Simulation summary

LiBS<sub>2</sub> (lithium metathioborate) (R3m) by r2SCAN => volume 15 A^3/atom